Within DFT (r2SCAN), Ca2Pd3P [R-3m] is found to have a DOS at the Fermi level of 0.44 per eV per atom. Within hybrid DFT (HSE06), C10H18BaN2O18 [No. 12] is found to have a computed direct gap E_g^dir of 5.10 eV and a computed SOC-corrected band gap of 4.89 eV.